Computed values

At the r2SCAN meta-GGA level, the defect complex of Mn_Al with off-centre C_Ni in cubic AlNi (Pm-3m, no. 221) (isostructural with CsCl, 108 sites per supercell, pair at 1.90 Å with a nominal site separation of 2.48 Å, coordination shells sharing 3 host atoms, 1 nickel and 3 aluminum atoms around the carbon) shows a change in the relaxation volume on pairing of -1.2 Å³, a largest displacement of a host atom of 0.24 Å, a Bader charge of Mn of 0.67 e, a shortest Mn-Ni distance of 2.53 Å, a displacement of Mn off the lattice site of 0.11 Å and a Bader charge of C of -2.07 e.
According to r2SCAN meta-GGA, a pair of substitutional silicon (replacing molybdenum) and interstitial nitrogen atoms in cubic Mo (Im-3m, no. 229) (supercell: 108 sites, separation: 1.76 Å, shared host neighbors: none, Mo neighbors of N: 5) has a change in the relaxation volume on pairing of -2.4 Å³, a largest displacement of a host atom of 0.21 Å, a Bader charge of Si of 0.36 e, a shortest Si-Mo distance of 2.55 Å, a displacement of Si off the lattice site of 0.40 Å and a Bader charge of N of -1.83 e.
According to r2SCAN meta-GGA, a pair of substitutional zinc (replacing copper) and interstitial hydrogen atoms in cubic Cu (Fm-3m, no. 225) (cell with 108 lattice sites, defect–defect distance 3.10 Å, 3 bridging host atoms, H 6-fold coordinated to Cu) has a change in the relaxation volume on pairing of -0.1 Å³, a largest displacement of a host atom of 0.05 Å, a Bader charge of Zn of 0.27 e, a shortest Zn-Cu distance of 2.54 Å, a displacement of Zn off the lattice site of 0.01 Å and a Bader charge of H of -0.28 e.
At the r2SCAN meta-GGA level, the Cu-F pair (Cu on Ru's site and F off-centre on a vacant Ru site) in Ru (P63/mmc) (96-site supercell, 2.19 Å apart, on lattice sites 2.71 Å apart, sharing 3 host neighbours, F beside 3 Ru) shows a change in the relaxation volume on pairing of -0.3 Å³, a largest displacement of a host atom of 0.09 Å, a Bader charge of Cu of 0.17 e, a shortest Cu-Ru distance of 2.59 Å, a displacement of Cu off the lattice site of 0.18 Å and a Bader charge of F of -0.72 e.